First-principles data

According to PBEsol, BiHg3I3 in Pm ([010] axis strained uniaxially by -3%) has a reflectance R at λ = 589 nm of 35.28 %, an index of refraction at 589 nm of 3.273, an extinction coefficient at 589 nm of 1.404, an index of refraction at 193 nm of 1.461 and an extinction coefficient at 193 nm of 1.712.
According to r2SCAN, ordered Cu3Si0.5Ge0.5 in Pmm2 has a reflectance R at λ = 589 nm of 47.16 %, an index of refraction at 589 nm of 2.754, an extinction coefficient at 589 nm of 2.599, an index of refraction at 193 nm of 1.489 and an extinction coefficient at 193 nm of 2.013.
According to rev-vdW-DF2, Pt2S4Se2W in P3m1 has a reflectance R at λ = 589 nm of 43.32 %, an index of refraction at 589 nm of 3.496, an extinction coefficient at 589 nm of 2.111, an index of refraction at 193 nm of 1.896 and an extinction coefficient at 193 nm of 1.985.
According to r2SCAN, AlCSc2Sn in P4/mmm has a reflectance R at λ = 589 nm of 49.20 %, an index of refraction at 589 nm of 3.290, an extinction coefficient at 589 nm of 2.739, an index of refraction at 193 nm of 1.315 and an extinction coefficient at 193 nm of 2.075.
At the r2SCAN level, LaOScTe2 in P4/nmm shows a reflectance R at λ = 589 nm of 34.13 %, an index of refraction at 589 nm of 3.552, an extinction coefficient at 589 nm of 0.923, an index of refraction at 193 nm of 1.863 and an extinction coefficient at 193 nm of 1.632.
At the PBEsol level, stannite CdCu2GeSe4 shows a reflectance R at λ = 589 nm of 27.44 %, an index of refraction at 589 nm of 2.977, an extinction coefficient at 589 nm of 0.771, an index of refraction at 193 nm of 2.046 and an extinction coefficient at 193 nm of 2.087.
At the PBEsol level, FeMn2Pd2Pt in P4mm (+3% axial strain along [110] at fixed cross-section) (remark: not the ground state) shows a reflectance R at λ = 589 nm of 54.37 %, an index of refraction at 589 nm of 2.814, an extinction coefficient at 589 nm of 3.181, an index of refraction at 193 nm of 1.074 and an extinction coefficient at 193 nm of 1.654.
According to r2SCAN, cubic O3SrTi in Pm-3m (+4.5% shear, axes [001] and [110]) (remark: doubtful: two programs disagree under PBEsol) has a reflectance R at λ = 589 nm of 19.08 % and an extinction coefficient at 193 nm of 0.807.
At the PBEsol level, LiMn2Rh3 in P4/mmm shows a reflectance R at λ = 589 nm of 62.71 %, an index of refraction at 589 nm of 3.229, an extinction coefficient at 589 nm of 4.093, an index of refraction at 193 nm of 0.852 and an extinction coefficient at 193 nm of 2.078.
According to PBEsol, Mo3V in Fm-3m (at a pressure of 5 GPa) has a reflectance R at λ = 589 nm of 57.48 %, an index of refraction at 589 nm of 3.614, an extinction coefficient at 589 nm of 3.565, an index of refraction at 193 nm of 0.795 and an extinction coefficient at 193 nm of 2.902.
At the r2SCAN level, As2CdPb in Ama2 shows a reflectance R at λ = 589 nm of 34.06 %, an index of refraction at 589 nm of 2.944, an extinction coefficient at 589 nm of 1.518, an index of refraction at 193 nm of 1.184 and an extinction coefficient at 193 nm of 2.137.
According to r2SCAN, C2Cr4GaNi in P-6m2 ([11-20] axis strained uniaxially by -0.75%) has a reflectance R at λ = 589 nm of 58.50 %, an index of refraction at 589 nm of 3.353, an extinction coefficient at 589 nm of 3.656, an index of refraction at 193 nm of 1.911 and an extinction coefficient at 193 nm of 2.918.